First-principles data

Crystal  System  Functional  Work function Φ [eV]
Ba₄Au₃  (10-11) slab, ca. 9 Å thick, outermost barium exchanged for lanthanum  BLYP  1.08